First-principles data

When C replacing N (site 6 of 8) in Sn2GeSi3N8 (#6) (dopant: C, 12.5%) is calculated with PBE0@PBE, the calculated gap between filled and empty levels is 2.146 eV, the net spin moment of the cell is 1 μB and the largest spin moment on one atom is 0.242 μB. When the (11-20) surface of InAlN2 (P3m1) (10.0 Å film) is calculated with PBE0@PBE, the electron affinity is 3.80 eV.